Formula  Symmetry  Functional  Mean interband ε″ (800–2500 nm)
Zr5HgIn4  P4/mmm, tetragonal  r2SCAN  26